Computed values

| compound | space group | functional | reflectivity (450 nm) [%] | reflectivity (550 nm) [%] | reflectivity (633 nm) [%] | reflectivity (650 nm) [%] |
|---|---|---|---|---|---|---|
| NaZn5 | P6/mmm | DFT-r2SCAN | 66 | 67 | 74 | 78 |
| Ca2NiAl4Si2 | I4/mmm | DFT-r2SCAN | 51 | 49 | 48 | 48 |
| YMgPd2Ga2 | P-3m1 | DFT-r2SCAN | 36 | 64 | 77 | 77 |
| LaPdCd | P-62m | DFT-r2SCAN | 41 | 55 | 62 | 62 |
| Zr4Rh3Pt | Pm | DFT-r2SCAN | 51 | 51 | 52 | 52 |
| Sc4ZnSnN2 | P-6m2 | DFT-r2SCAN | 38 | 46 | 55 | 55 |
| La3Si2O | C2/c | DFT-r2SCAN | 43 | 45 | 42 | 41 |
| YZr4Co5 | P4/mmm | DFT-r2SCAN | 51 | 48 | 45 | 45 |
| Sr2Ir3InGa4 | P-4m2 | DFT-r2SCAN | 57 | 56 | 58 | 59 |
| CuAu2GeTe4 | I-4 | r2SCAN+rVV10 | 35 | 28 | 26 | 27 |
| Sc3Au2Zn7 | R-3m | DFT-r2SCAN | 43 | 44 | 55 | 59 |
| CaCo2Ga5 | Immm | DFT-r2SCAN | 43 | 49 | 54 | 55 |
| HfCo4Cu | F-43m | DFT-r2SCAN | 51 | 58 | 62 | 64 |
| LaYPd | P21/c | DFT-r2SCAN | 50 | 56 | 62 | 62 |
| YMgZnAl | F-43m | DFT-r2SCAN | 65 | 54 | 43 | 42 |
| Li2AgBi | F-43m | DFT-r2SCAN | 41 | 38 | 40 | 41 |
| MoFeNiPt | I-4m2 | DFT-r2SCAN | 62 | 59 | 61 | 62 |
| Sr2Mg2Zn3 | C2/m | DFT-r2SCAN | 66 | 71 | 74 | 74 |
| Ag2Au6Sb | Cmmm | DFT-r2SCAN | 62 | 78 | 82 | 82 |
| TaV5 | P63/mmc | DFT-r2SCAN | 59 | 66 | 65 | 64 |
| Li3AuGa2 | I41/amd | DFT-r2SCAN | 33 | 69 | 74 | 75 |
| FePd4Ag | Pmmm | DFT-r2SCAN | 62 | 65 | 69 | 69 |
| Y2MgAg | Fm-3m | DFT-r2SCAN | 43 | 46 | 50 | 50 |
| VCo2Cu | Fm-3m | DFT-r2SCAN | 71 | 64 | 59 | 59 |